DFT results

r²SCAN+rVV10 run on free-standing (-111) slab of monoclinic (P21/c) HfO2 with 5 cation layers, 1×2 in-plane supercell, unpassivated (remark: not checked against measurements; the k-mesh can miss a band edge) finished: mean IE of the two faces = 6.84 eV, electron affinity averaged over both surfaces = 2.62 eV, calculated Eg (counting any surface states) = 4.22 eV
PBEsol + Boltzmann transport with a constant mean free path run on TiP-type HfAs (P63/mmc), r2SCAN structure (remark: not checked against measurements) finished: orbital contribution to the transverse MR ratio (3-axis avg., B·λ = 100 T·nm) = 4.7 %, orbital contribution to the transverse MR ratio (3-axis avg., B·λ = 1000 T·nm) = 120 %, longitudinal orbital magnetoresistance Δρ/ρ at Bℓ = 100 T nm, averaged over three axes = 2.8 %, longitudinal orbital magnetoresistance Δρ/ρ at Bℓ = 1000 T nm, averaged over three axes = 40 %
harmonic transition-state theory on r²SCAN+rVV10//rev-vdW-DF2 run on elementary step COH* + * → CO* + H* on Ru(10-11) (remark: the same calculation in rev-vdW-DF2 missed its lab check on barriers) finished: log10(k1/s⁻¹), forward step, T = 200 °C = 4.1, log10(k1/s⁻¹), forward step, T = 300 °C = 5.7, log10(k1/s⁻¹), forward step, T = 400 °C = 6.8, lg(k_rev/s⁻¹) at 300 °C, site-normalised, unit coverages = -0.9
r²SCAN on r²SCAN+rVV10 geometries run on isolated TiO2(001) slab of 2 cation layers cleaved from bulk anatase (I41/amd), without adsorbed species (remark: not checked against measurements) finished: surface energy σ (mean of both faces) = 1.14 J/m2, magnitude of the vacuum-level offset between the two faces = 0.00 eV
RPBE//rev-vdW-DF2 run on elementary step CH2CCH* + * → CHCCH* + H* on W(110) finished: activation energy from the adsorbed reactant = 1.05 eV
LAK on r²SCAN geometries run on amorphous InZnO_x (In/Zn = 2/1), In atom (neighbours O at 2.14, 2.15, 2.15, 2.15, 2.19 and 2.23 Å; nearest metal Zn at 2.88 Å; 4.49 Å from the defect) at interstitial H (charge 0; as H on metal; nearest metals Zn at 1.7 Å, In at 2.1 Å, Zn at 3.0 Å, Zn at 3.3 Å and In at 3.4 Å) (remark: a learned potential made the glass; the structure isn't a minimum in HSE06; this form is never the stable one in HSE06) finished: s-channel spin population in the atom's projector augmented-wave sphere = -0.001 electrons, p-orbital spin population in the atom's PAW sphere = 0.000 electrons, atomic d spin population ρd within the PAW radius = 0.001 electrons
r²SCAN+rVV10 run on a-Al2O3 slab with 7.2 surface OH per nm², MoO2Cl2 adsorbed on a full inhibitor layer of benzotriazole (bound by benzotriazole + OH* → C6H4N3* + H2O; 3.6 per nm²), less one molecule per cell,, in-plane cell area 1.11 nm² (remark: one patch of a glass that a learned potential made; the slab has a lower form) finished: d_min(O_molecule–H_surface) = 1.85 Å, shortest distance from the molecule's Mo to an inhibitor's N = 2.18 Å, z-position of the precursor Mo relative to the top heavy atom of the undisturbed layer = -0.2 Å, net Bader charge of the adsorbed molecule = -0.20 e
GGA-PBEsol run on zinc-blende GaAs, B_i center, in the lowest-energy configuration along its migration path (remark: a rival form or path lies close; the same calculation in r2SCAN missed its lab check) finished: lowest of the three principal elastic dipole components, charge +1, Fermi level pinned to the VBM (positive = lattice dilation) = 1.3 eV, intermediate principal value of the force dipole tensor (elastic dipole, positive for dilation of the crystal) in the +1 charge state, EF at the valence band top = 7.3 eV, largest principal value of the elastic dipole tensor in charge state +1 with the Fermi level at the VBM (positive for lattice expansion) = 15.3 eV
HSE06 (relaxed in HSE06) run on interstitial H in amorphous In-Ga-Zn oxide (In:Ga:Zn = 5:1:6), mean over samples (remark: a learned potential made the glass; not checked against measurements; the RPA puts such levels lower in energy) finished: conduction band minimum minus the (+1/-1) transition level from the lowest formation energy over sites in each charge state (only the hydride included for -1) = -0.96 eV
GGA-PBEsol run on polar o-ZrO2 with 6.25% of the cations replaced by Sc and 1.56% of the O sites left vacant as compensation, single-domain (111) epitaxial film at +1% in-plane biaxial strain, single Zr30Sc2O63 SQS, 1 ∥ long axis, 3 ∥ polarization defined relative to the fluorite phase (remark: not checked against measurements) finished: effective d33 of a film clamped by its substrate, along the film normal = -0.35 pm/V
transition-state theory on RPBE with PBEsol's prefactor run on Hf adatom on Hf(0001) (remark: the same calculation in r2SCAN+rVV10 missed its lab check on barriers; the slab's magnetism may be an artefact; only a scale, as the barrier is under 3 kT) finished: hop frequency per pathway in the easiest direction at 25 °C = 7.5e+10 s⁻¹, hop frequency per pathway in the easiest direction at 100 °C = 1.3e+11 s⁻¹, hop frequency per pathway in the easiest direction at 250 °C = 2.3e+11 s⁻¹, hop frequency per pathway in the easiest direction at 400 °C = 3.3e+11 s⁻¹
harmonic transition-state theory on RPBE//rev-vdW-DF2 run on reaction of adsorbed NH with adsorbed O to give adsorbed OH and adsorbed N on the Si-terminated (111) surface of NiSi2 (remark: a lower minimum than the products' lies just after the saddle) finished: lg(k_rev/s⁻¹) at 300 °C, site-normalised, unit coverages = 11.8